Calculated properties

According to DFT (r2SCAN), an O atom (bonded to 2 In and 1 Ga; 3.34 Å from the defect) at interstitial H (charge +1; as a hydroxyl; nearest metals Ga at 2.4 Å, In at 2.6 Å, Zn at 2.8 Å, Ga at 3.2 Å and Zn at 3.3 Å) in low-density amorphous InGaZnO4 (4.75 g/cm³) (remark: not checked against measurements; a learned potential made the glass; without the cell's charged background, about 0.2 eV higher per unit of positive charge; with the core hole its sign may differ) has an initial-state oxygen 1s core-electron binding energy minus its mean value in the film without defects of -0.12 eV and an O 1s binding energy shift in the initial-state approximation, relative to the same atom without the defect of 0.20 eV.

According to DFT (r2SCAN), an O atom (bonded to 4 In; 3.25 Å from the defect) at an O vacancy (charge 0; the missing O was bonded to 3 In; nearest metals In at 1.9 Å, In at 2.0 Å, In at 2.3 Å, In at 3.5 Å and In at 3.8 Å) in amorphous In-Ga-Zn oxide (In:Ga:Zn = 10:1:1) (remark: not checked against measurements; a learned potential made the glass; it may ionize in a larger cell; with the core hole its sign may differ) has an initial-state oxygen 1s core-electron binding energy minus its mean value in the film without defects of 0.21 eV and an O 1s binding energy shift in the initial-state approximation, relative to the same atom without the defect of 0.07 eV.